With r²SCAN, we obtain for Ga<sub>4</sub>WTi<sub>5</sub> [P4/mmm] a cell volume per atom of 15.7 Å^3/atom. With r²SCAN, we obtain for ZnNi<sub>3</sub>Ba<sub>3</sub> [Cmcm] a cell volume per atom of 24.9 Å^3/atom. Calculations on SnIrTi [F-43m] with r²SCAN yield a cell volume per atom of 19.6 Å^3/atom. With r²SCAN, we obtain for Pt<sub>4</sub>Mg<sub>3</sub>Sc<sub>2</sub> [C2/m] a cell volume per atom of 16.9 Å^3/atom.